According to PET-OMat-S (machine-learned potential), a neutral Al-site vacancy (V_Al) in BaAlGe (P-6m2) (relative to the pure elements, supercell of 24 atoms) has an E_f of 0.9 eV.

According to MS2, a neutral Nb-on-Ge antisite in NbGe2 (P3212) (27-atom cell, Nb-rich) (remark: doubtful: it includes the strain energy of another functional's geometry) has an E_f of 0.8 eV.